Simulation summary

formula; space group; case; functional; remark; result
CoSi2; Fm-3m, #225; decohesion at a (111) layer of palladium atoms substituting for cobalt, fluorite-type structure, 2.05 Pd per nm² (1 per 4 primitive surface cells), charge-neutral cell, cleaved between atomic planes 1.53 Å apart, Si-terminated on both sides; DFT (r2SCAN); -; "unrelaxed separation energy at an opening displacement of 0.25 Å 0.394 J/m^2; unrelaxed separation energy at an opening displacement of 0.45 Å 0.951 J/m^2; unrelaxed separation energy at an opening displacement of 0.65 Å 1.506 J/m^2; unrelaxed separation energy at an opening displacement of 0.9 Å 2.098 J/m^2; unrelaxed separation energy at an opening displacement of 1.4 Å 2.815 J/m^2; unrelaxed separation energy at an opening displacement of 2.2 Å 3.115 J/m^2"
Ge(100)-(2×1) with two H atoms per dimer, one at each end; -; "Al atom (in C2H6Al; bonded to 2 C, and to Ge of the surface) of the adsorbed product of the step Ge-H* + AlMe3 → Ge-AlMe2* + CH4, 0.78 nm⁻² coverage"; r²SCAN on r²SCAN+rVV10 geometries; the product may have lower forms; "initial-state Bader charge of Al (no core hole) 2.12 e; Bader charge of Al with the core hole (hole charge included) 1.53 e; number of electrons gained by the adsorbate on core-hole formation from Bader analysis, which overestimates the charge transfer 1.06"
amorphous In-Ga oxide (In:Ga = 1:5); -; O atom (bonded to 1 In and 2 Ga at 1.83 to 2.10 Å), defect-free, quenched sample 5; r²SCAN with semicore states; "such values missed their lab check; a learned potential made the glass"; ¹⁷O QCC (C_Q) 5.11 MHz
CH2OH(ads) on Ru(10-15) at a preadsorbed DMBD coverage of 1.2 nm⁻²; -; 1.69 nm² cell, dmbd: 2,3-dimethylbutadiene; r²SCAN+rVV10//rev-vdW-DF2; "the same calculation in rev-vdW-DF2 missed its lab check on clean surfaces; the clean surface's cell may differ in width"; change in adsorbate binding energy from the clean surface (positive = weakened, negative = strengthened) 0.02 eV
monoclinic HfO2; -; Sn incorporated on the Hf sublattice paired with Ba incorporated on the Hf sublattice (SnHf–BaHf), lowest-energy configuration for each charge state; hybrid DFT (HSE06); "the supercell may bias an open shell's anisotropy; not checked against measurements"; "minimum principal component of the elastic dipole tensor, charge state -1, Fermi level at the valence band maximum (positive for expansion) 19.1 eV; intermediate principal value of the elastic dipole tensor (positive = expansive) for charge state -1, Fermi level at the VBM 24.5 eV; highest elastic dipole principal value for the defect with charge -1, Fermi level at the top of the valence band (expansion positive) 37.3 eV"
water-induced Si–Si bond scission in the Si(OH)3-SiH2SiH3 cluster model of silicon in aqueous solution; -; associative mechanism, in pure water, 3 extra water molecules treated explicitly; LC-ωPBE-D3(BJ)/SMD//B3LYP-D4; this method missed its lab check; "effective activation Gibbs energy at 25 °C (maximum rise above the lowest preceding minimum, reactants included) 104.5 kJ/mol; log10 of the Eyring rate constant per bond (s⁻¹) in pure water at 25 °C -5.5"
a-In-Ga-O (cation ratio In:Ga = 3:1); -; "In atom (bonded to 6 O; 2.96 Å from the defect) at interstitial H (charge -1; as a hydroxyl; nearest metals In at 2.5 Å, In at 2.5 Å, In at 2.8 Å, In at 3.0 Å and In at 3.3 Å)"; LAK on r²SCAN geometries; "such values missed their lab check, which had only other elements; a learned potential made the glass; it may ionize in a larger cell; metals trap two of the electrons, and in HSE06 such forms are almost never as stable as charge +1; includes a lasting rearrangement of the glass"; QCC C_Q for In-115 -112 MHz
bulk InP (F-43m) in which 3.12% of the indium sites are occupied by lead (impurity density 6.1×10²⁰ cm⁻³); -; neutral dopants in a periodic supercell, lattice constants fixed at the undoped r2SCAN+rVV10 values, without SOC; TASK on r²SCAN geometries; not checked against measurements; "doped-to-undoped conduction band velocity ratio at the filling level for one electron per dopant, corrected for supercell band folding 0.97; conduction-band unfolding weight at the nominal Fermi energy for one electron per impurity 88 %; Pb-derived fraction of the conduction band (CB) at the nominal Fermi level for one electron per impurity 0.7 %; projected weight of the undoped conduction band on the atom to be replaced, at the level one electron per dopant would reach 1.7 %"
ordered Hf0.5Zr0.5O2; Pc, #7; Ta incorporated on the Hf sublattice paired with F incorporated on the O sublattice (TaHf–FO), polar orthorhombic phase, Hf and Zr in alternate (001) planes, charge -1, spin 1/2, on the O site with 2 Hf and 2 Zr at a mean 2.19 Å, about C1 symmetry, nucleus: O with 1 Hf at 2.09 Å, 1 Ta at 2.09 Å and 1 Zr at 2.13 Å, 2.09 Å from the atom with the most spin; hybrid DFT (HSE06); this charge is never the stable one; Np↑ − Np↓ in the atom's PAW sphere 0.017 electrons
a-In-Zn-O (cation ratio In:Zn = 2:1); -; "O atom (bonded to 3 In and 1 Zn; 3.27 Å from the defect) at an O vacancy holding one H (charge -1; as H on metal; the missing O was bonded to 4 In; nearest metals In at 2.0 Å, In at 2.2 Å, In at 2.3 Å, In at 2.6 Å and Zn at 3.5 Å)"; DFT (r2SCAN); "not checked against measurements; a learned potential made the glass; it may ionize in a larger cell; metals trap two of the electrons, and in HSE06 such forms are almost never as stable as charge +1; without the cell's charged background, about 0.2 eV higher per unit of positive charge; with the core hole its sign may differ"; "O 1s XPS binding energy shift (initial-state approximation) referenced to the mean of all O sites in the defect-free film -0.43 eV; initial-state oxygen 1s core-electron binding energy minus that of the same atom without the defect -0.05 eV"
silicon (100) surface in the 2×1 reconstruction with one hydrogen atom at each end of every dimer; -; etch step (*Si)2(*SiH)Si• + CF4(g) → (*Si)2(*SiH)SiF + CF3(g) (the dangling bond taking F from CF4), 1.18 nm² surface cell; transition-state theory on HSE06-D3(BJ)//r²SCAN+rVV10; "this method missed its lab check on barriers; semilocal DFT tends to lower or remove radicals' barriers"; "log10 of the forward rate per vacant site (s⁻¹) from the gas at a reactant partial pressure of 1 Torr and 25 °C -21.0; log10 of the forward rate per vacant site (s⁻¹) from the gas at a reactant partial pressure of 1 Torr and 250 °C -10.4; log10 of the forward rate per vacant site (s⁻¹) from the gas at a reactant partial pressure of 1 Torr and 600 °C -4.6; log10 of the elementary-step rate constant in s⁻¹ from the adsorbed state at T = 25 °C -13.1; log10 of the elementary-step rate constant in s⁻¹ from the adsorbed state at T = 250 °C -1.9"
OH-covered a-SiO2 with 4.1 OH nm⁻²; -; "reaction O-H* + O-Fe(C5H5)* → (O)2Fe* + CpH (later ligand exchange; following O-H* + FeCp2 → O-Fe(C5H5)* + CpH; the grafted Fe is bonded to one O and one OH of the surface), 1.45 nm² surface cell"; rev-vdW-DF2//r²SCAN+rVV10; "not checked against measurements; one patch of a glass that a learned potential made"; overall reaction energy to separated products, best site found 1.61 eV
the reactant complex of the gas-phase protolysis Ir(cod)Cp + HCl → Ir(cod)Cl + CpH; -; "singlet; cod: 1,5-cyclooctadiene"; ωB97X-D3(BJ); -; "iridium–carbon distance for the bond that the reaction cleaves 2.20 angstrom; Ir-C Mayer bond order (bond broken by the reaction) 2.00; hydrogen–chlorine distance for the bond that the reaction cleaves 1.31 angstrom; H-Cl Mayer bond order (bond broken by the reaction) 0.88; Ir-Cl internuclear distance for the bond formed in going from reactants to products 3.81 angstrom; Mayer bond order (MBO) of the Ir–Cl bond created during the reaction 0.04"
a-In-Zn-O (cation ratio In:Zn = 1:2); -; "Zn atom (bonded to 4 O; 3.62 Å from the defect) at an O vacancy holding one H (charge -1; as H on metal; the missing O was bonded to 2 In and 2 Zn; nearest metals Zn at 1.9 Å, In at 1.9 Å, Zn at 2.4 Å, In at 2.6 Å and Zn at 3.0 Å)"; DFT (r2SCAN); "not checked against measurements; a learned potential made the glass; it may ionize in a larger cell; metals trap two of the electrons, and in HSE06 such forms are almost never as stable as charge +1; without the cell's charged background, about 0.2 eV higher per unit of positive charge; with the core hole its sign may differ"; "Zn 1s XPS binding energy shift (initial-state approximation) referenced to the mean of all Zn sites in the defect-free film -0.03 eV; initial-state zinc 1s core-electron binding energy minus that of the same atom without the defect -0.02 eV"
bare Rh(111) surface; -; "Cl atom (in Cl4W; bonded to W) of the adsorbed product of the step WCl5 → WCl4* + Cl*, 1.01 nm⁻² coverage"; r²SCAN ΔSCF on r²SCAN+rVV10 geometries; "its lab check passed, but had no case like this; the product may have lower forms"; Cl 2p3/2 BE (vs. EF, one-point calibration to experiment) 198.22 eV
wurtzite BeO; P6_3mc, #186; interstitial H paired with F incorporated on the O sublattice (H_i–F_O), charge -2, Cs symmetry, local vibrational mode: the highest of 3; HSE06 at r²SCAN's lattice; -; harmonic frequency calculated in the 104-atom host supercell with one k-point 2059 cm^-1